According to rVV10, C4H12P10S8 [P-1] (pressure: 1 GPa) has a theoretical Eg of 0.5 eV.